Crystal, Space group, Functional, Remark, Result
AgCuBa2O3, Cm, r2SCAN, doubtful, hole effective mass mh* harmonically averaged over directions 3.778 mₑ
Al2In2AsSb3, Pmm2, LDA, -, hole effective mass mh* harmonically averaged over directions 0.085 mₑ; G_VRH 28.18 GPa; Young's modulus (Voigt–Reuss–Hill average) 72.09 GPa; Poisson's ratio from the Hill-averaged bulk and shear moduli 0.279; Vickers hardness predicted by an empirical model 4.255 GPa
Zn2SrCs2S4, C2/m, HLE17, doubtful, hole effective mass mh* harmonically averaged over directions 1.327 mₑ
BeZnCd2SeTe3, Amm2, r2SCAN+SOC, -, hole effective mass mh* harmonically averaged over directions 0.219 mₑ; mixing enthalpy with respect to Amm2 Be2Cd2SeTe3 and Amm2 Zn2Cd2SeTe3 -8.412 meV per atom
ScAlN2, R3m, PBEsol, doubtful, hole effective mass mh* harmonically averaged over directions 3.173 mₑ
ordered Hf0.75Zr0.25O2, P-43m, LDA, doubtful, hole effective mass mh* harmonically averaged over directions 1.203 mₑ
Ca2Cu4SeS3, Cm, PBEsol, -, hole effective mass mh* harmonically averaged over directions 0.340 mₑ; G_VRH 32.57 GPa; Young's modulus (Voigt–Reuss–Hill average) 86.47 GPa; ω_max(Γ) of the simulation cell 303.9 cm⁻¹; mixing enthalpy with respect to P-3m1 CaCu2S2 and P-3m1 CaCu2Se2 5.146 meV per atom; Poisson's ratio from the Hill-averaged bulk and shear moduli 0.328
Mg3Cd4S5Se2, R3m, PBEsol+D3, -, hole effective mass mh* harmonically averaged over directions 0.494 mₑ
BaCa2Bi2, P-3m1, r2SCAN, -, hole effective mass mh* harmonically averaged over directions 0.416 mₑ; G_VRH 17.20 GPa; Young's modulus (Voigt–Reuss–Hill average) 43.07 GPa; elastic stiffness coefficient c11 51.91 GPa; elastic stiffness coefficient c12 22.20 GPa; elastic stiffness coefficient c13 18.87 GPa
Zn3BeTe2S2, C2, TASK, -, hole effective mass mh* harmonically averaged over directions 0.418 mₑ
Ba2AgBr5, C2/c, r2SCAN, doubtful, hole effective mass mh* harmonically averaged over directions 0.982 mₑ
ordered Sr0.75Ca0.25S, P4/mmm, MVS, -, hole effective mass mh* harmonically averaged over directions 0.581 mₑ
Zn4SnSe5, Imm2, r2SCAN, -, hole effective mass mh* harmonically averaged over directions 1.313 mₑ
Zn3Be2Se4Te, R3m, r2SCAN+rVV10, -, hole effective mass mh* harmonically averaged over directions 0.364 mₑ
ZrHfTl2S4Cl2, Pm, HISS, doubtful, hole effective mass mh* harmonically averaged over directions 0.634 mₑ
barium aluminum tantalate, Fm-3m, r2SCAN+rVV10, doubtful, hole effective mass mh* harmonically averaged over directions 1.216 mₑ
SnSi6C7, I-4m2, PBEsol, doubtful, hole effective mass mh* harmonically averaged over directions 0.622 mₑ
AuBiTe2, R-3m, LAK, -, hole effective mass mh* harmonically averaged over directions 0.550 mₑ
Zn2CdMgTe2S2, Cm, PBEsol+D3(BJ), doubtful, hole effective mass mh* harmonically averaged over directions 0.280 mₑ
NaSr2LaSe4, P2/m, PBEsol+D3, -, hole effective mass mh* harmonically averaged over directions 0.625 mₑ
Cd2HgZnTe4, P3m1, LDA, doubtful: the gap is so narrow that the bands may be inverted, hole effective mass mh* harmonically averaged over directions 0.073 mₑ
Li2NaRbS2, P4mm, PBEsol, -, hole effective mass mh* harmonically averaged over directions 1.069 mₑ; G_VRH 13.95 GPa; Young's modulus (Voigt–Reuss–Hill average) 35.32 GPa; elastic stiffness coefficient c11 62.83 GPa; elastic stiffness coefficient c12 4.66 GPa
InSc6N7, R-3, r2SCAN, -, hole effective mass mh* harmonically averaged over directions 0.457 mₑ
Li3Na3TePo2, Imm2, r2SCAN+D3(BJ)-ATM, -, hole effective mass mh* harmonically averaged over directions 0.530 mₑ